{"compound": "LiIr(SO4)2", "space_group": "C2/m", "method": "r2SCAN", "number of electrons in occupied 5d states per Ir atom": 7.1, "VBM-referenced center of mass of the occupied Ir 5d partial DOS [eV]": -2.12, "number of electrons in occupied 3p states per S atom": 1.2, "VBM-referenced center of mass of the occupied S 3p partial DOS [eV]": -8.11, "number of electrons in occupied 2p states per O atom": 4.9, "VBM-referenced center of mass of the occupied O 2p partial DOS [eV]": -4.97}
{"compound": "Ca2Pt4CuSn3", "space_group": "P-4m2, #115", "method": "r2SCAN", "number of electrons in occupied 5p states per Sn atom": 3.0, "E_F-referenced center of mass of the occupied Sn 5p partial DOS [eV]": -3.67}
{"compound": "Cs2YbIBrCl2", "space_group": "I4mm, #107", "method": "r²SCAN+rVV10", "number of electrons in occupied 5p states per Cs atom": 6.0, "VBM-referenced center of mass of the occupied Cs 5p partial DOS [eV]": -10.55, "number of electrons in occupied 5d states per Yb atom": 1.2, "number of electrons in occupied 4f states per Yb atom": 13.9, "VBM-referenced center of mass of the occupied Yb 4f partial DOS [eV]": -0.07, "number of electrons in occupied 5p states per I atom": 5.6}
{"compound": "Hf2In5", "space_group": "P4/mbm", "method": "r2SCAN", "number of electrons in occupied 5d states per Hf atom": 3.2, "E_F-referenced center of mass of the occupied Hf 5d partial DOS [eV]": -1.87, "number of electrons in occupied 5s states per In atom": 1.1, "E_F-referenced center of mass of the occupied In 5s partial DOS [eV]": -5.77, "number of electrons in occupied 5p states per In atom": 2.0, "E_F-referenced center of mass of the occupied In 5p partial DOS [eV]": -3.06}
{"compound": "Y4CuAt5", "space_group": "C2/m, #12", "method": "r²SCAN+rVV10", "number of electrons in occupied 4d states per Y atom": 2.1, "E_F-referenced center of mass of the occupied Y 4d partial DOS [eV]": -2.36, "number of electrons in occupied 3d states per Cu atom": 9.6, "E_F-referenced center of mass of the occupied Cu 3d partial DOS [eV]": -3.65, "number of electrons in occupied 6p states per At atom": 5.3, "E_F-referenced center of mass of the occupied At 6p partial DOS [eV]": -4.34}
{"compound": "La3Pd13B2", "space_group": "P6/mmm, #191", "method": "r2SCAN", "number of electrons in occupied 2p states per B atom": 2.3, "E_F-referenced center of mass of the occupied B 2p partial DOS [eV]": -4.59}
{"compound": "La2CoRh4P3", "space_group": "P-4m2, #115", "method": "r2SCAN", "number of electrons in occupied 4d states per Rh atom": 8.3, "E_F-referenced center of mass of the occupied Rh 4d partial DOS [eV]": -3.29, "number of electrons in occupied 3p states per P atom": 3.5, "E_F-referenced center of mass of the occupied P 3p partial DOS [eV]": -4.61}
{"compound": "Zr5Sb3N", "space_group": "P63/mcm, #193", "method": "r2SCAN", "number of electrons in occupied 4d states per Zr atom": 3.2, "E_F-referenced center of mass of the occupied Zr 4d partial DOS [eV]": -2.56, "number of electrons in occupied 5s states per Sb atom": 1.5, "E_F-referenced center of mass of the occupied Sb 5s partial DOS [eV]": -10.63, "number of electrons in occupied 5p states per Sb atom": 3.5, "E_F-referenced center of mass of the occupied Sb 5p partial DOS [eV]": -4.03}
{"compound": "Ba2AgAu6Ga", "space_group": "R-3m, #166", "method": "r2SCAN", "number of electrons in occupied 4s states per Ga atom": 1.3, "E_F-referenced center of mass of the occupied Ga 4s partial DOS [eV]": -7.59, "number of electrons in occupied 4p states per Ga atom": 2.9, "E_F-referenced center of mass of the occupied Ga 4p partial DOS [eV]": -3.51}
{"compound": "Tb2CoGa8", "space_group": "P4/mmm, #123", "method": "r2SCAN", "number of electrons in occupied 4p states per Ga atom": 1.9, "E_F-referenced center of mass of the occupied Ga 4p partial DOS [eV]": -3.52}
{"compound": "Sr2LaAl2O7", "space_group": "I4/mmm", "method": "r2SCAN", "number of electrons in occupied 5d states per La atom": 1.1, "E_F-referenced center of mass of the occupied La 5d partial DOS [eV]": -2.59, "number of electrons in occupied 4f states per La atom": 0.2, "E_F-referenced center of mass of the occupied La 4f partial DOS [eV]": -1.59, "number of electrons in occupied 3p states per Al atom": 0.6, "E_F-referenced center of mass of the occupied Al 3p partial DOS [eV]": -3.60}
{"compound": "La21Co8Sn7C12", "space_group": "Fm-3m, #225", "method": "r2SCAN", "number of electrons in occupied 5s states per Sn atom": 1.4, "E_F-referenced center of mass of the occupied Sn 5s partial DOS [eV]": -6.75, "number of electrons in occupied 5p states per Sn atom": 3.2, "E_F-referenced center of mass of the occupied Sn 5p partial DOS [eV]": -1.31, "number of electrons in occupied 2p states per C atom": 3.2, "E_F-referenced center of mass of the occupied C 2p partial DOS [eV]": -3.31}
{"compound": "Cs3TiTe3", "space_group": "C2/m, #12", "method": "r²SCAN+rVV10", "number of electrons in occupied 5p states per Cs atom": 6.0, "VBM-referenced center of mass of the occupied Cs 5p partial DOS [eV]": -9.65, "number of electrons in occupied 3d states per Ti atom": 2.8, "VBM-referenced center of mass of the occupied Ti 3d partial DOS [eV]": -1.74, "number of electrons in occupied 5s states per Te atom": 1.8, "VBM-referenced center of mass of the occupied Te 5s partial DOS [eV]": -10.91}
{"compound": "SrFeCoGe2", "space_group": "I-4m2, #119", "method": "r2SCAN", "number of electrons in occupied 4p states per Ge atom": 3.4, "E_F-referenced center of mass of the occupied Ge 4p partial DOS [eV]": -2.83}
{"compound": "TaCrMn", "space_group": "Imma, #74", "method": "r2SCAN", "number of electrons in occupied 5d states per Ta atom": 4.0, "E_F-referenced center of mass of the occupied Ta 5d partial DOS [eV]": -2.45, "number of electrons in occupied 3d states per Cr atom": 5.2, "E_F-referenced center of mass of the occupied Cr 3d partial DOS [eV]": -2.23, "number of electrons in occupied 3d states per Mn atom": 5.8, "E_F-referenced center of mass of the occupied Mn 3d partial DOS [eV]": -2.49}
{"compound": "ZrZnGe2", "space_group": "P4/nmm", "method": "r2SCAN", "number of electrons in occupied 4p states per Ge atom": 3.0, "E_F-referenced center of mass of the occupied Ge 4p partial DOS [eV]": -3.65}
{"compound": "Na4Y3BiTe8", "space_group": "R-3m, #166", "method": "r²SCAN+rVV10", "number of electrons in occupied 5p states per Te atom": 4.8, "VBM-referenced center of mass of the occupied Te 5p partial DOS [eV]": -1.64}
{"compound": "aluminate sodalite Cd4Al6O12Te", "method": "r2SCAN", "number of electrons in occupied 4d states per Cd atom": 9.9, "VBM-referenced center of mass of the occupied Cd 4d partial DOS [eV]": -6.37, "number of electrons in occupied 3p states per Al atom": 0.7, "VBM-referenced center of mass of the occupied Al 3p partial DOS [eV]": -3.08, "number of electrons in occupied 2p states per O atom": 5.3, "VBM-referenced center of mass of the occupied O 2p partial DOS [eV]": -2.20}
{"compound": "Co2Ni3Ir", "space_group": "Cmmm, #65", "method": "r2SCAN", "number of electrons in occupied 3d states per Co atom": 7.7, "E_F-referenced center of mass of the occupied Co 3d partial DOS [eV]": -3.03, "number of electrons in occupied 3d states per Ni atom": 8.8, "E_F-referenced center of mass of the occupied Ni 3d partial DOS [eV]": -2.37, "number of electrons in occupied 5d states per Ir atom": 8.1, "E_F-referenced center of mass of the occupied Ir 5d partial DOS [eV]": -3.60}
{"compound": "Cs2Sr2BiP", "space_group": "P4mm, #99", "method": "r²SCAN+rVV10", "number of electrons in occupied 5p states per Cs atom": 6.0, "VBM-referenced center of mass of the occupied Cs 5p partial DOS [eV]": -9.49, "number of electrons in occupied 6s states per Bi atom": 1.8, "VBM-referenced center of mass of the occupied Bi 6s partial DOS [eV]": -9.05, "number of electrons in occupied 6p states per Bi atom": 4.9, "VBM-referenced center of mass of the occupied Bi 6p partial DOS [eV]": -0.47}
{"compound": "K4NpS5", "space_group": "I4/m, #87", "method": "r²SCAN+rVV10", "number of electrons in occupied 3p states per K atom": 6.0, "VBM-referenced center of mass of the occupied K 3p partial DOS [eV]": -12.63, "number of electrons in occupied 6d states per Np atom": 2.7, "number of electrons in occupied 5f states per Np atom": 3.9, "VBM-referenced center of mass of the occupied Np 5f partial DOS [eV]": -1.04, "number of electrons in occupied 3p states per S atom": 4.7}
{"compound": "C2H10Cl2N2Pt", "space_group": "P4/mnc, #128", "method": "r²SCAN+rVV10", "number of electrons in occupied 2p states per N atom": 3.8, "VBM-referenced center of mass of the occupied N 2p partial DOS [eV]": -8.00, "number of electrons in occupied 1s states per H atom": 0.5, "VBM-referenced center of mass of the occupied H 1s partial DOS [eV]": -7.33, "number of electrons in occupied 5d states per Pt atom": 8.6, "VBM-referenced center of mass of the occupied Pt 5d partial DOS [eV]": -3.12}
{"compound": "Ti2Ge", "space_group": "I4/mmm, #139", "method": "r2SCAN", "number of electrons in occupied 3d states per Ti atom": 3.0, "E_F-referenced center of mass of the occupied Ti 3d partial DOS [eV]": -1.42, "number of electrons in occupied 4s states per Ge atom": 1.4, "E_F-referenced center of mass of the occupied Ge 4s partial DOS [eV]": -9.00, "number of electrons in occupied 4p states per Ge atom": 3.3, "E_F-referenced center of mass of the occupied Ge 4p partial DOS [eV]": -2.87}
{"compound": "LaCoNb2N4", "space_group": "Cmcm", "method": "r2SCAN", "number of electrons in occupied 5d states per La atom": 1.5, "E_F-referenced center of mass of the occupied La 5d partial DOS [eV]": -4.43, "number of electrons in occupied 4f states per La atom": 0.3, "E_F-referenced center of mass of the occupied La 4f partial DOS [eV]": -2.78, "number of electrons in occupied 3d states per Co atom": 7.6, "E_F-referenced center of mass of the occupied Co 3d partial DOS [eV]": -2.59}
{"compound": "Cs3AgTe2O8", "space_group": "P-3m1, #164", "method": "r2SCAN", "number of electrons in occupied 5p states per Te atom": 1.4, "VBM-referenced center of mass of the occupied Te 5p partial DOS [eV]": -4.31, "number of electrons in occupied 2p states per O atom": 5.0, "VBM-referenced center of mass of the occupied O 2p partial DOS [eV]": -2.00}
{"compound": "Ta5CrFe4", "space_group": "P4/mmm, #123", "method": "r2SCAN", "number of electrons in occupied 5d states per Ta atom": 4.0, "E_F-referenced center of mass of the occupied Ta 5d partial DOS [eV]": -2.71, "number of electrons in occupied 3d states per Cr atom": 5.2, "E_F-referenced center of mass of the occupied Cr 3d partial DOS [eV]": -1.68, "number of electrons in occupied 3d states per Fe atom": 6.9, "E_F-referenced center of mass of the occupied Fe 3d partial DOS [eV]": -2.14}
{"compound": "K5FeO4", "space_group": "Pbca, #61", "method": "r²SCAN+U", "number of electrons in occupied 3p states per K atom": 5.9, "VBM-referenced center of mass of the occupied K 3p partial DOS [eV]": -13.35, "number of electrons in occupied 3d states per Fe atom": 5.8, "VBM-referenced center of mass of the occupied Fe 3d partial DOS [eV]": -4.56, "number of electrons in occupied 2p states per O atom": 5.3, "VBM-referenced center of mass of the occupied O 2p partial DOS [eV]": -1.38}
{"compound": "LaRhCu", "space_group": "P-6m2, #187", "method": "r2SCAN", "number of electrons in occupied 3d states per Cu atom": 9.7, "E_F-referenced center of mass of the occupied Cu 3d partial DOS [eV]": -3.12}
{"compound": "AgZn2InS4", "space_group": "I-42m, #121", "method": "r2SCAN", "number of electrons in occupied 5p states per In atom": 1.6, "number of electrons in occupied 3p states per S atom": 5.0, "VBM-referenced center of mass of the occupied S 3p partial DOS [eV]": -2.85}
{"compound": "MgNi2Pd8", "space_group": "P-1, #2", "method": "r2SCAN", "number of electrons in occupied 3d states per Ni atom": 8.6, "E_F-referenced center of mass of the occupied Ni 3d partial DOS [eV]": -2.23, "number of electrons in occupied 4d states per Pd atom": 9.4, "E_F-referenced center of mass of the occupied Pd 4d partial DOS [eV]": -2.67}
{"compound": "Ru2Rh3Pt4", "space_group": "C2/m", "method": "r2SCAN", "number of electrons in occupied 4d states per Ru atom": 7.1, "E_F-referenced center of mass of the occupied Ru 4d partial DOS [eV]": -3.33, "number of electrons in occupied 4d states per Rh atom": 8.2, "E_F-referenced center of mass of the occupied Rh 4d partial DOS [eV]": -3.06, "number of electrons in occupied 5d states per Pt atom": 8.8, "E_F-referenced center of mass of the occupied Pt 5d partial DOS [eV]": -3.96}
{"compound": "Sr8Mn2PtN8", "space_group": "C2/m, #12", "method": "r2SCAN", "number of electrons in occupied 3d states per Mn atom": 5.4, "E_F-referenced center of mass of the occupied Mn 3d partial DOS [eV]": -3.06, "number of electrons in occupied 5d states per Pt atom": 8.7, "E_F-referenced center of mass of the occupied Pt 5d partial DOS [eV]": -3.65, "number of electrons in occupied 2p states per N atom": 4.5, "E_F-referenced center of mass of the occupied N 2p partial DOS [eV]": -3.17}